Calculated properties

Calculations on Pd$_{2}$CoCuO$_{4}$ in P2/m with CHGNet 0.3.0 (machine-learned potential) yield a volume of 11.2 Å³ per atom.

With DFT-HSE06, we obtain for a (110) slab of MnCo$_{2}$Al in Fm$\bar{3}$m (8.0 Å thick layer) a theoretical band gap of 0.00 eV.

With DFT-HSE06, we obtain for the (100) surface of InAl4Sb5 in I-4 (9.8 Å film) (remark: doubtful: it includes the strain energy of another functional's geometry) a surface energy of 0.92 J/m².

Calculations on O-site Se (Se$_{\mathrm{O}}$) (site 4 of 4) in Ba$_{3}$Sr$_{4}$O$_{7}$ in Immm (1 out of 14) with AM05 (remark: doubtful: it includes the strain energy of another functional's geometry) yield a substitution energy of 2.57 eV.

With r2SCAN+D3(BJ)-ATM, we obtain for Ge-site Zn (Zn$_{\mathrm{Ge}}$) in orthorhombic CaGeO$_{3}$ perovskite (1 out of 8) a net spin moment of the cell of 2 μB and a largest spin moment on one atom of 0.183 μB.

With DFT-HSE06, we obtain for a (101) slab of IrNiCu$_{4}$ in P4/mmm (10.1 Å thick layer) (remark: doubtful: it includes the strain energy of another functional's geometry) a surface energy of 1.78 J/m².

Calculations on a neutral vacant Ba site (Va$_{\mathrm{Ba}}$) in Ba$_{2}$ZnGa$_{4}$Ge$_{3}$ in P$\bar{4}$m2 (30-atom supercell) with DFT-r2SCAN yield a mean outward shift of the defect site's first shell of neighbours of -0.056 Å and a largest shift of a host atom of 0.119 Å.

With DFT-PBEsol, we obtain for Pt-site Cr (Cr$_{\mathrm{Pt}}$) in L10 CoPt (Cr doping level: 12.5%) (remark: doubtful) a density of states within about 0.4 eV of the Fermi level of 1.165 states/eV per atom, a spin polarisation near the Fermi level of -52.99 %, a net spin moment of the cell of 12.79 μB and a largest spin moment on one atom of 2.208 μB.

Calculations on BaMgInGa$_{3}$ in P3m1 with MACE-MPA-0 (machine-learned potential) yield a shear modulus (Hill average) of 12.84 GPa, a Young's modulus (Hill average) of 34.06 GPa, a highest zone-centre vibration of the computed cell of 163.8 cm⁻¹, an energy of mixing from BaMgGa4 and BaMgIn4 in the P6/mmm structure of 15.79 meV/atom, a Poisson's ratio (Hill average) of 0.327 and a longitudinal speed of sound in a polycrystal of 3.059 km/s.

Calculations on Ir$_{7}$NiGe$_{4}$ in C2/m with SevenNet-l3i5 (machine-learned potential) yield a formation energy of -0.13 eV per atom.

Calculations on a neutral La vacancy (site 1 of 2) in La3ZnO6 in Cmc21 (40-atom cell, from the pure elements) with SevenNet-0 (machine-learned potential) yield a formation energy of 12.39 eV.

With DD-r2SCANH, we obtain for a neutral vacant Mg site (Va$_{\mathrm{Mg}}$) (site 1 of 3) in Mg$_{5}$Ni$_{3}$O$_{8}$ in R$\bar{3}$m (32-atom supercell) a theoretical widest gap near the Fermi level of 1.818 eV, a theoretical gap between filled and empty levels of 0.000 eV, a net spin moment of the cell of 10 μB and a largest spin moment on one atom of 1.732 μB.

Calculations on a (100) slab of La$_{2}$ScGe$_{2}$ in P4/mbm (14.9 Å thick layer) with DFT-r2SCAN yield a density of states within about 0.2 eV of the Fermi level of 0.734 states/eV per atom.

Calculations on Sr$_{2}$AlBiO$_{6}$ in I4/m with DFT-r2SCAN yield a mean electron effective mass of 0.38 electron masses.

Calculations on VTi$_{3}$C$_{3}$N in R3m with DFT (LDA) (remark: doubtful: it includes the strain energy of another functional's geometry) yield a formation energy of -1.18 eV per atom.

With DFT-HSE06, we obtain for a neutral vacant Ca site (Va$_{\mathrm{Ca}}$) in Ca$_{2}$Pt$_{4}$CuGe$_{3}$ in P$\bar{4}$m2 (relative to the pure elements, supercell of 30 atoms) (remark: doubtful: it includes the strain energy of another functional's geometry) a formation energy of 3.48 eV.